r2SCAN meta-GGA predicts that antimony-site tin in Pd6Y2Sb3 [P31m] (1 in 9) has a N(E) within ~0.4 eV of E_F of 0.410 states/eV per atom.
r2SCAN+D3(BJ) predicts that carbon-site oxygen (next to 3 Nb and 3 Ti) in Nb3TiC2N2 [R3m] (1 in 8) has a N(E) within ~0.4 eV of E_F of 0.324 states/eV per atom.